[HSE06-D3(BJ)//r²SCAN+rVV10] α-cristobalite SiO2(101) with a single-silanol density of 4.9 nm⁻², reaction O-As(NMe2)2* + H2O → O-As(NMe2)(OH)* + HNMe2 (co-reactant's ligand exchange; following O-H* + As(NMe2)3 → O-As(NMe2)2* + HNMe2; the grafted As is bonded to one O of the surface), simulation cell of area 1.63 nm² (remark: not checked against measurements): adsorption energy prior to reaction (negative values indicate binding) = -0.76 eV, reaction energy from separated reactants to separated products = 0.09 eV, net energy change from isolated reactants to isolated products at the most favorable site examined = -0.18 eV, relative energy of the adsorbed product state before desorption (separated reactants = 0) = 0.41 eV
[RPBE//r²SCAN+rVV10] clean Si(100) with a buckled-dimer p(2×2) reconstruction, reaction SiH3(NiPr2) → SiH3* + NiPr2* (dissociative adsorption), simulation cell of area 1.18 nm² (remark: not checked against measurements): adsorption energy prior to reaction (negative values indicate binding) = 0.44 eV, reaction energy referenced to the separated reactants, for the most favorable site found = -1.15 eV
[r²SCAN+rVV10] Ge(111) whose top-layer Ge atoms each carry one H, etch step I2(g) → I (on its neighbour I) + I (on the site's own Ge), with the surface's Ge-I parted (the first reaction of I2 near the Ge-Ge back bond of (*Ge)GeI3; once the site has reacted with 2 HI), cell area 1.25 nm² (remark: not checked against measurements): pre-reaction adsorption energy, negative for a bound state = -0.66 eV, product energy with respect to the separated reactants = -0.62 eV
[r²SCAN+rVV10] β-Si3N4(0001) with respective NH2 and NH surface densities of 6.0 and 6.0 nm⁻², reaction Ga-N-H* + BCl3 → Ga-N-BCl2* + HCl (next cycle's ligand exchange; following N-H* + GaMe3 → N-GaMe2* + CH4 and then N-GaMe2* + NH3 → N-GaMe(NH2)* + CH4 and then N-GaMe(NH2)* + NH3 → N-Ga(NH2)2* + CH4; the grafted Ga is bonded to one N and one NH2 of the surface), simulation cell of area 1.50 nm² (remark: not checked against measurements): adsorption energy prior to reaction (negative values indicate binding) = -2.22 eV, reaction energy from separated reactants to separated products = -0.71 eV, net energy change from isolated reactants to isolated products at the most favorable site examined = -0.93 eV, relative energy of the adsorbed product state before desorption (separated reactants = 0) = -1.38 eV, desorption energy E_des of the gaseous product = 0.67 eV